Simulation summary

Calculations on Ga substituting for Al (site 8 of 15) in Co4Al13 [Pnnm] (1 in 78) with HSE06 yield a substitution energy of 0.34 eV.
With GW (G0W0 from r²SCAN), we obtain for the Fe_Si defect in 3C-SiC [F-43m] (substituted fraction x = 1/27) (remark: doubtful) a theoretical widest gap near the Fermi level of 1.217 eV. As measured, undoped SiC (3C, F-43m) has a band gap of 2.36 eV (approximate).
Calculations on the (11-20) surface of Ir3Si2 [P-3m1] (4.0 Å film) with HSE12 yield a work function of 5.17 eV.
With r²SCAN, we obtain for the Au_Rh defect in V₇Rh [Im-3m] (substituted fraction x = 1/4) a density of states within about 0.4 eV of the Fermi level of 1.166 states/eV per atom.
With r²SCAN, we obtain for the Mn_Cu defect (site 1 of 2) in famatinite (Cu₃SbS₄) (substituted fraction x = 1/12) a lattice constant a of 5.414 Å, a lattice constant c of 10.77 Å, a mean distance from the doped site to its 4 nearest neighbours of 2.392 Å and a change in volume per atom of 1.850 %.
Calculations on the F_O defect (next to 2 Ru) in Ca₂Ru₂O₇ [I4₁/amd] (substituted fraction x = 1/28) with HSE06 (remark: doubtful: the cell isn't fully relaxed) yield a density of states within about 0.4 eV of the Fermi level of 0.277 states/eV per atom.
Calculations on Sc₄SbTe₄ [C2/m] with HSE06 yield a theoretical band gap of 0.00 eV.
With LDA, we obtain for the (010) surface of Ni2GaGe2 [Pmmn] (8.2 Å film) (remark: doubtful: it includes the strain energy of another functional's geometry) a surface energy of 1.10 J/m².
Calculations on a neutral Se vacancy (site 8 of 8) in Hf2ZrTiSe8 [P1] (24-atom cell) with r²SCAN+D3(BJ) yield a mean outward shift of the defect site's first shell of neighbours of 0.255 Å and a largest shift of a host atom of 0.322 Å.
With LDA, we obtain for ordered Cs₀.₅NaLi₁.₅Bi [P3m1] a volume of 30.0 Å³ per atom.
Calculations on the Se_N defect in TiZrCN [R3m] (substituted fraction x = 1/7) with BLYP (remark: doubtful: it includes the strain energy of another functional's geometry) yield a substitution energy of 3.75 eV.
With HSE06, we obtain for the neutral V_O defect (3-fold site) in ordered Zr₀.₇₅Ti₀.₂₅O₂ [I-42m] (cell size N_atoms = 24) a theoretical widest gap near the Fermi level of 3.008 eV and a theoretical gap between filled and empty levels of 1.444 eV.
With OFR2, we obtain for the (010) surface plane of Sc₅SeS₅ [P-1] (film 10.9 angstroms in thickness) a theoretical band gap of 0.00 eV.
Calculations on RhSi₂ [Cmce] with r²SCAN (remark: doubtful) yield a density of states within about 0.4 eV of the Fermi level of 0.303 states/eV per atom.
Calculations on the (100) surface plane of Au₃Ag₂Sn₂ [C2/m] (film 9.9 angstroms in thickness) with PBEsol (remark: doubtful) yield a density of states within about 0.2 eV of the Fermi level of 0.362 states/eV per atom.
With optPBE-vdW, we obtain for the Ca_Tl defect (4-fold site) in Tl₄ZrS₄ [C2/m] (substituted fraction x = 1/12) (remark: doubtful) a net spin moment of the cell of 0.377 μB and a largest spin moment on one atom of 0.077 μB.
Calculations on the neutral Co_Y defect in Y₃CoAl₃Sn₂ [P31m] (cell size N_atoms = 27) with PBEsol yield a largest shift of a host atom of 0.171 Å.
Calculations on LiVN₂ [I-42d] with PBEsol yield a theoretical widest gap near the Fermi level of 1.372 eV and a theoretical gap between filled and empty levels of 1.372 eV.
With r²SCAN, we obtain for the neutral V_Al defect (site 4 of 5) in GaAl₅P₂As₄ [P3m1] (cell size N_atoms = 48) a mean outward shift of the defect site's first shell of neighbours of 0.037 Å and a largest shift of a host atom of 0.066 Å.
With r²SCAN, we obtain for the neutral V_Nb defect in Cs₂NbCl₄I₂ [I4/mmm] (cell size N_atoms = 36) a density of states within about 0.4 eV of the Fermi level of 0.622 states/eV per atom.
With r²SCAN, we obtain for ScInGaN3 [P3m1] a lattice constant a of 3.413 Å and a lattice constant c of 16.38 Å.
Calculations on the (100) surface plane of KAuBr₃ [C2/m] (film 21.5 angstroms in thickness) with HSE06 yield an electron affinity of 4.99 eV.
With PBEsol, we obtain for the Bi_As defect (site 1 of 2) in La₅As₄S [Fmmm] (substituted fraction x = 1/12) a density of states within about 0.4 eV of the Fermi level of 0.259 states/eV per atom.
Calculations on Zr₂Ta₂WC₅ [C2/m] with HSE06 yield a theoretical band gap of 0.00 eV.